## the reaction Mo((CH3)3CN)2(N(CH3)2)2(g) + 2 NH3(g) → Mo(s) + 3 HN(CH3)2(g) + 3 CH3NCH2(g)
optB88-vdW//rev-vdW-DF2 results
remark: this method missed its lab check, putting depositions too far uphill
reaction energy without zero-point or thermal corrections: 4.66 eV
thermodynamic driving force as ΔG of reaction at 200 °C, each gas at 1 bar: 2.03 eV
thermodynamic driving force as ΔG of reaction at 300 °C, each gas at 1 bar: 1.53 eV
thermodynamic driving force as ΔG of reaction at 400 °C, each gas at 1 bar: 1.04 eV

## reaction Ru(acac)3(g) + 24 H2O(g) → Ru(s) + 15 CO2(g) + 69/2 H2(g), acac: acetylacetonate
RPBE//rev-vdW-DF2 results
remark: this method missed its lab check, putting depositions too far uphill
reaction energy without zero-point or thermal corrections: 10.31 eV
thermodynamic driving force as ΔG of reaction at 200 °C, each gas at 1 bar: -9.07 eV
thermodynamic driving force as ΔG of reaction at 300 °C, each gas at 1 bar: -11.79 eV
thermodynamic driving force as ΔG of reaction at 400 °C, each gas at 1 bar: -14.61 eV

## reaction Rh(EtCp)(chd)(g) + 39/4 O2(g) → Rh(s) + C6H6(g) + 7 CO2(g) + 11/2 H2O(g), chd: 1,3-cyclohexadiene
RPBE//rev-vdW-DF2 results
remark: this method missed its lab check, putting depositions too far uphill
reaction energy without zero-point or thermal corrections: -40.36 eV
thermodynamic driving force as ΔG of reaction at 200 °C, each gas at 1 bar: -41.91 eV
thermodynamic driving force as ΔG of reaction at 300 °C, each gas at 1 bar: -42.27 eV
thermodynamic driving force as ΔG of reaction at 400 °C, each gas at 1 bar: -42.64 eV